With transition-state theory on rev-vdW-DF2//r2SCAN+rVV10, we obtain for the reaction Hf(OiPr)4 → Hf(OiPr)3* + OiPr* (Hf(OiPr)4 = tetraisopropoxohafnium) at a full inhibitor layer of acetic acid (bound by AcOH → C2H3O2* + ½ H2; 7.4 per nm²) on clean W(110) surface (1.48 nm² cell, gas at 10 Pa) (remark: not checked against measurements; from a constrained structure, not a true saddle; with estimated vibrations) a log10 of the surface reaction rate constant relative to the adsorbed state, k in s⁻¹, T = 250 °C of -75.7.

With transition-state theory on rev-vdW-DF2//r2SCAN+rVV10, we obtain for the reaction MoOF4 → MoOF3* + F* at a full inhibitor layer of acetic acid (bound by AcOH + OH* → C2H3O2* + H2O; 3.4 per nm²), less one molecule per cell, on amorphous SiO2 with 4.1 OH per nm² (1.45 nm² cell, gas at 10 Pa) (remark: not checked against measurements; one patch of a glass that a learned potential made; the slab has a lower form; with estimated vibrations) a log10 of the surface reaction rate constant relative to the adsorbed state, k in s⁻¹, T = 400 °C of 2.0.

With transition-state theory on ωB97M-V//r2SCAN+rVV10, we obtain for the reaction SiH3Cl → SiH3* + Cl* (opening one of the surface's Si-Si bonds) on dimerized Si(100)-(2×1) surface saturated with one Cl atom per dimer atom (1.18 nm² cell, gas at 10 Pa) (remark: r2SCAN+rVV10 missed its lab check on sticking probabilities; with estimated vibrations) a log10 of the surface reaction rate constant relative to the adsorbed state, k in s⁻¹, T = 250 °C of -17.6.

With transition-state theory on optB88-vdW//r2SCAN+rVV10, we obtain for the reaction MoO2Cl2 → MoO2Cl* + Cl* at a full inhibitor layer of acetic acid (bound by AcOH → C2H3O2* + ½ H2; 6.7 per nm²), less one molecule per cell, on bare Cu(111) (1.48 nm² cell, gas at 10 Pa) (remark: not checked against measurements; from a constrained structure, not a true saddle; the inhibitors move aside, over an unknown barrier; the top may be a constrained point on the way into the layer; with estimated vibrations) a log10 of the surface reaction rate constant relative to the adsorbed state, k in s⁻¹, T = 400 °C of 9.5, a log10 of the backward rate constant (s⁻¹) at 400 °C of 7.7 and a log10(forward TOF / s⁻¹) at 400 °C, without the back reaction of 1.3.

With transition-state theory on ωB97M-V//r2SCAN+rVV10, we obtain for the reaction HfCl4 → HfCl3* + Cl* on hydroxylated monoclinic ZrO₂ (1̄11) surface with a bridging OH density of 4.5 nm⁻² (1.33 nm² cell, gas at 10 Pa) (remark: r2SCAN+rVV10 missed its lab check on sticking probabilities; an unconfirmed saddle; includes a rearrangement of the surface; the saddle may be that of another motion; with estimated vibrations) a log10 of the surface reaction rate constant relative to the adsorbed state, k in s⁻¹, T = 250 °C of -0.8.

Calculations on the reaction O-[C4H12NSi]* + MoCl5 → O-MoCl4* + [C4H12NSi]Cl at a full inhibitor layer of bis(dimethylamino)dimethylsilane (bound by SiMe2(NMe2)2 + H* → SiC4H12N* + C2H7N; 1.8 per nm²), less one molecule per cell, on OH-terminated amorphous Al₂O₃ (7.2 OH nm⁻²) (1.11 nm² cell, gas at 10 Pa) with transition-state theory on HSE06-D3(BJ)//r2SCAN+rVV10 (remark: not checked against measurements; an unconfirmed saddle; one patch of a glass that a learned potential made; other bonds change too; the slab has a lower form; with estimated vibrations) yield a log10 of the surface reaction rate constant relative to the adsorbed state, k in s⁻¹, T = 400 °C of 6.5.

Calculations on the reaction MoO2Cl2 → MoO2Cl* + Cl* on a-WO₃ surface (4.1 OH nm⁻²) representing the native oxide of tungsten (1.46 nm² cell, gas at 10 Pa) with transition-state theory on optB88-vdW//r2SCAN+rVV10 (remark: r2SCAN+rVV10 missed its lab check on sticking probabilities; one patch of a glass that a learned potential made; the saddle may be that of another motion; with estimated vibrations) yield a log10 of the surface reaction rate constant relative to the adsorbed state, k in s⁻¹, T = 250 °C of 10.2.

Calculations on the reaction Hf(NMe2)4 → Hf(NMe2)3* + NMe2* (Hf(NMe2)4 = tetrakis(dimethylamido)hafnium) at a full inhibitor layer of ethanol (bound by EtOH + OH* → C2H5O* + H2O; 3.4 per nm²), less one molecule per cell, on model native oxide of Mo: a-MoO₃, 4.1 OH nm⁻² (1.46 nm² cell, gas at 10 Pa) with transition-state theory on rev-vdW-DF2//r2SCAN+rVV10 (remark: not checked against measurements; a structure isn't fully relaxed; from a constrained structure, not a true saddle; its electronic state is in doubt; one patch of a glass that a learned potential made; with estimated vibrations) yield a log10 of the surface reaction rate constant relative to the adsorbed state, k in s⁻¹, T = 250 °C of 7.9.

Calculations on the reaction [C6H4N3]* + MoCl5 → Cl* + [C6H4N3]MoCl4 at a full inhibitor layer of benzotriazole (bound by benzotriazole + NH2* → C6H4N3* + NH3; 3.4 per nm²), less one molecule per cell, on amorphous Si3N4 with 4.3 NH2 and 4.3 NH per nm² (1.16 nm² cell, gas at 10 Pa) with transition-state theory on rev-vdW-DF2//r2SCAN+rVV10 (remark: not checked against measurements; its edge-sharing tetrahedra may be unusually reactive; one patch of a glass that a learned potential made; the slab has a lower form; with estimated vibrations) yield a log10 of the surface reaction rate constant relative to the adsorbed state, k in s⁻¹, T = 400 °C of 5.7.

Calculations on the reaction Hf(MeCp)2Me(OMe) → Hf(MeCp)2(OMe)* + Me* (Hf(MeCp)2Me(OMe) = methoxo(methyl)bis(methylcyclopentadienyl)hafnium) on Cu₂O(100) with 5.6 bridging OH/nm² (model of native copper oxide) (1.43 nm² cell, gas at 10 Pa) with transition-state theory on HSE06-D3(BJ)//r2SCAN+rVV10 (remark: r2SCAN+rVV10 missed its lab check on sticking probabilities; with estimated vibrations) yield a log10 of the surface reaction rate constant relative to the adsorbed state, k in s⁻¹, T = 250 °C of 0.9.

Calculations on the reaction Ru(tmm)(CO)3 → Ru(tmm)(CO)2* + CO* (Ru(tmm)(CO)3 = tricarbonyl(trimethylenemethane)ruthenium) at a full inhibitor layer of butylphosphonic acid (bound by BuPO3H2 → PC4H10O3* + H*; 3.8 per nm²), less one molecule per cell, on bare C54-TiSi2(001) (1.57 nm² cell, gas at 10 Pa) with transition-state theory on optB88-vdW//r2SCAN+rVV10 (remark: not checked against measurements; a surface atom is drawn up, over an unknown barrier; from a constrained structure, not a true saddle; the slab has a lower form; with estimated vibrations) yield a log10 of the surface reaction rate constant relative to the adsorbed state, k in s⁻¹, T = 250 °C of -4.3.

With transition-state theory on rev-vdW-DF2//r2SCAN+rVV10, we obtain for the reaction RuCpEt(CO)2 → Ru(C5H5)Et(CO)* + CO (RuCpEt(CO)2 = dicarbonyl(cyclopentadienyl)(ethyl)ruthenium) on OH-terminated amorphous TiO₂ (4.1 OH nm⁻²) (1.46 nm² cell, gas at 10 Pa) (remark: this method missed its lab check on sticking probabilities; one patch of a glass that a learned potential made; with estimated vibrations) a log10 of the surface reaction rate constant relative to the adsorbed state, k in s⁻¹, T = 250 °C of -6.8.

Calculations on the reaction MoO2Cl2 → MoO2Cl* + Cl* at a full inhibitor layer of acetylacetone (enol) (bound by Hacac + OH* → C5H7O2* + H2O; 3.3 per nm²), less one molecule per cell, on OH-terminated amorphous HfO₂ (6.7 OH nm⁻²) (1.19 nm² cell, gas at 10 Pa) with transition-state theory on rev-vdW-DF2//r2SCAN+rVV10 (remark: not checked against measurements; from a constrained structure, not a true saddle; one patch of a glass that a learned potential made; the top may be a constrained point on the way into the layer; with estimated vibrations) yield a log10 of the surface reaction rate constant relative to the adsorbed state, k in s⁻¹, T = 400 °C of 3.2.

Calculations on the reaction Mo(cht)(CO)3 → C10H7MoO3* + H* (by C-H scission, on the surface's metal atoms; Mo(cht)(CO)3 = tricarbonyl(cycloheptatriene)molybdenum) at a full inhibitor layer of butanal (bound by butanal → C4H7O* + ½ H2; 5.6 per nm²) on clean TiN(100) (1.78 nm² cell, gas at 10 Pa) with transition-state theory on optB88-vdW//r2SCAN+rVV10 (remark: not checked against measurements; a higher saddle may lie on the way; its electronic state is in doubt; with estimated vibrations) yield a log10 of the surface reaction rate constant relative to the adsorbed state, k in s⁻¹, T = 250 °C of -26.0.

With transition-state theory on optB88-vdW//r2SCAN+rVV10, we obtain for the reaction Hf(NMe2)4 → Hf(NMe2)3* + NMe2* (Hf(NMe2)4 = tetrakis(dimethylamido)hafnium) at a full inhibitor layer of butylphosphonic acid (bound by BuPO3H2 → PC4H10O3* + ½ H2; 5.9 per nm²), less one molecule per cell, on bare Mo(110) (1.54 nm² cell, gas at 10 Pa) (remark: not checked against measurements; a structure isn't fully relaxed; a surface atom is drawn up, over an unknown barrier; from a constrained structure, not a true saddle; the inhibitors move aside, over an unknown barrier; the reference layer relaxed to a lower form; with estimated vibrations) a log10 of the surface reaction rate constant relative to the adsorbed state, k in s⁻¹, T = 250 °C of -80.4.

With transition-state theory on optB88-vdW//r2SCAN+rVV10, we obtain for the reaction O-H* + MoCl5 → O-MoCl4* + HCl at a full inhibitor layer of (dimethylamino)trimethylsilane (bound by SiMe3(NMe2) + H* → SiC3H9* + C2H7N; 3.9 per nm²) on OH-terminated amorphous Ta₂O₅ (4.7 OH nm⁻²) (1.27 nm² cell, gas at 10 Pa) (remark: not checked against measurements; a surface atom is drawn up, over an unknown barrier; from a constrained structure, not a true saddle; one patch of a glass that a learned potential made; the slab has a lower form; with estimated vibrations) a log10 of the surface reaction rate constant relative to the adsorbed state, k in s⁻¹, T = 400 °C of -18.8.